{"compound": "Zr3Sn7O20", "space_group": "P2/c, #13", "method": "HSE06", "theoretical bandgap [eV]": 4.13}
{"compound": "ordered Sn0.5Ge0.5F4", "space_group": "C2/m, #12", "method": "HSE06", "theoretical bandgap [eV]": 6.41}
{"compound": "Al2Ge5O13", "space_group": "C2/c, #15", "method": "HSE06", "theoretical bandgap [eV]": 4.90}
{"compound": "Cs24Sn7Sb2Te23", "space_group": "P1, #1", "system": "no spin", "method": "HSEsol", "theoretical bandgap [eV]": 0.49}
{"compound": "KBaZrTaO6", "space_group": "F-43m, #216", "method": "DD-RSH-CAM with spin-orbit coupling", "theoretical bandgap [eV]": 5.18}
{"compound": "Ba24AuIn16P31", "space_group": "P1, #1", "method": "HSEsol", "theoretical bandgap [eV]": 1.11}
{"compound": "2H-VSe2", "space_group": "P6_3/mmc, #194", "method": "HSE06", "theoretical bandgap [eV]": 0.72}
{"compound": "Ni2HfGa", "space_group": "P6_3/mmc, #194", "method": "r2SCAN", "theoretical bandgap [eV]": 0.00}
{"compound": "InGa2P3", "space_group": "Cc, #9", "system": "start: r²SCAN", "method": "GW (G0W0@r2SCAN)", "theoretical bandgap [eV]": 2.24}
{"compound": "Ni2In2O7", "space_group": "Fd-3m, #227", "method": "r2SCAN+U", "theoretical bandgap [eV]": 1.35}
{"compound": "LiCu4Mg9BeAl5Te20", "space_group": "P1, #1", "method": "HSE06", "theoretical bandgap [eV]": 2.68}
{"compound": "Ag8PbMg16CdGa6S32", "space_group": "P1, #1", "method": "r2SCANh", "theoretical bandgap [eV]": 2.64}
{"compound": "K2HfGeO5", "space_group": "P4/nmm, #129", "method": "r2SCAN", "theoretical bandgap [eV]": 4.16}
{"compound": "KTiON", "space_group": "Pca2_1, #29", "method": "r2SCANh", "theoretical bandgap [eV]": 3.65}
{"compound": "YAl(BO3)2", "space_group": "R-3, #148", "method": "HSE06", "theoretical bandgap [eV]": 7.42}
{"compound": "BiAs", "space_group": "R32, #155", "method": "r2SCAN+D4", "theoretical bandgap [eV]": 0.00}
{"compound": "KLaNb4O12", "space_group": "Pmc2_1, #26", "method": "HSE06", "theoretical bandgap [eV]": 4.26}
{"compound": "RbAl6O2N5", "space_group": "P-4m2, #115", "method": "HSE06", "theoretical bandgap [eV]": 4.84}
{"compound": "Ag14AuIn7Ga6O28", "space_group": "P-1, #2", "method": "r2SCANh", "theoretical bandgap [eV]": 1.47}
{"compound": "MgVO3", "space_group": "P-1, #2", "method": "r2SCAN", "theoretical bandgap [eV]": 0.84}
{"compound": "witherite (BaCO3)", "space_group": "Pnma, #62", "method": "HSE06", "theoretical bandgap [eV]": 6.28}
{"compound": "LiAgF6", "space_group": "R-3", "method": "r2SCAN+rVV10", "theoretical bandgap [eV]": 1.77}
{"compound": "ordered CaGe0.5Si0.5N2", "space_group": "I-4, #82", "method": "PBEsol", "theoretical bandgap [eV]": 3.66}
{"compound": "As2O3", "space_group": "Pnn2, #34", "method": "HSE06", "theoretical bandgap [eV]": 5.26, "experiment": "As2O3 (phase not stated): band gap 4.0 eV"}